Q: What does DFT-PBEsol give for HfAsP (P4/nmm)?
A: The near-Fermi-level density of states (DOS, window half-width ≈ 0.2 eV) is 0.349 states/eV per atom, the shear modulus (VRH average) is 58.37 GPa, the polycrystalline Young's modulus (Hill) is 152.6 GPa, the C11 is 200.3 GPa, the C12 is 101.6 GPa and the C13 is 79.35 GPa.

Task: estimate the TPSS result for AgB (I4/mmm).
Answer: near-Fermi-level density of states (DOS, window half-width ≈ 0.2 eV) 0.274 states/eV per atom and average electron speed at the Fermi level 8.522 10⁵ m/s

Q: What does DFT (LDA) give for SrCaPtCu (F4̄3m)?
A: The near-Fermi-level density of states (DOS, window half-width ≈ 0.2 eV) is 0.531 states/eV per atom and the average electron speed at the Fermi level is 5.939 10⁵ m/s.

Q: What does MS2 give for TiZnGa (P-6m2)?
A: The near-Fermi-level density of states (DOS, window half-width ≈ 0.2 eV) is 0.392 states/eV per atom and the average electron speed at the Fermi level is 3.740 10⁵ m/s.

Q: What does r2SCAN+D3(BJ)-ATM give for AuCuZn₄ (C2/m)?
A: The near-Fermi-level density of states (DOS, window half-width ≈ 0.2 eV) is 0.218 states/eV per atom.

Task: estimate the DFT-PBEsol result for Au₂AgAl (R3̄m).
Answer: near-Fermi-level density of states (DOS, window half-width ≈ 0.2 eV) 0.237 states/eV per atom, average electron speed at the Fermi level 8.773 10⁵ m/s, shear modulus (VRH average) 24.30 GPa, polycrystalline Young's modulus (Hill) 68.52 GPa, C11 136.3 GPa and C12 106.5 GPa

Task: estimate the DFT-r2SCAN result for MoCo2 (Cmcm) (at 20 GPa).
Answer: near-Fermi-level density of states (DOS, window half-width ≈ 0.2 eV) 0.940 states/eV per atom

Q: What does DFT-PBEsol give for Sn₇C (Pm)?
A: The near-Fermi-level density of states (DOS, window half-width ≈ 0.2 eV) is 0.220 states/eV per atom.

Q: What does DFT-r2SCAN give for Zr₃SSeTe₄ (P3m1) ((0001)-plane biaxial strain: -1%)?
A: The near-Fermi-level density of states (DOS, window half-width ≈ 0.2 eV) is 0.171 states/eV per atom.

Task: estimate the DFT-r2SCAN result for ScCdNi₄ (F4̄3m) (uniaxial [001] strain of -2%).
Answer: near-Fermi-level density of states (DOS, window half-width ≈ 0.2 eV) 0.619 states/eV per atom, ΔE vs. the undeformed cell 2.867 meV atom⁻¹ and uniaxial normal stress (compression negative) -3.527 GPa

Q: What does DFT-r2SCAN give for Hf₃W₃Ge₂Si (P6̄2m)?
A: The near-Fermi-level density of states (DOS, window half-width ≈ 0.2 eV) is 0.891 states/eV per atom.

Task: estimate the HSEsol result for PdCu₄Sn (F4̄3m).
Answer: near-Fermi-level density of states (DOS, window half-width ≈ 0.2 eV) 0.404 states/eV per atom

Task: estimate the DFT-PBEsol result for YRuCu (Imma) ((001)-plane biaxial strain: +2%).
Answer: near-Fermi-level density of states (DOS, window half-width ≈ 0.2 eV) 0.707 states/eV per atom, ΔE vs. the undeformed cell 7.552 meV atom⁻¹ and average in-plane stress (tensile positive) 3.417 GPa

Q: What does DFT-HSE06 give for Sr₃MgO (Pm3̄m)?
A: The near-Fermi-level density of states (DOS, window half-width ≈ 0.2 eV) is 0.547 states/eV per atom.

Task: estimate the OFR2 result for SrPtAs (P6̄m2).
Answer: near-Fermi-level density of states (DOS, window half-width ≈ 0.2 eV) 0.488 states/eV per atom and average electron speed at the Fermi level 5.945 10⁵ m/s

Q: What does PBEsol+SOC give for beta-Ti3Au (Pm-3n)?
A: The near-Fermi-level density of states (DOS, window half-width ≈ 0.2 eV) is 0.960 states/eV per atom.